adsorbed ruthenium cluster of 3 atoms on clean α-Al2O3(0001), adsorption only, no surface reaction by r2SCAN+rVV10 (remark: this method missed its lab check; the flat form isn't level) -> energy of the heaped or upright form less the flat-lying form 0.23 eV
+2 charged peroxide defect (self-trapped holes) in amorphous InGaZnO4 with a low density of 5.53 g cm⁻³, on atoms within a few angstroms of one oxygen site at the valence band top, originally bonded to gallium at 1.82 Å, zinc at 2.03 Å and indium at 2.05 Å by DD-PBE0 (remark: a learned potential made the glass; not checked against measurements, and a related check on crystals missed; one site in one model) -> (2+/0) level's depth below the conduction band minimum 2.03 eV, (2+/0) level relative to the valence band maximum 1.68 eV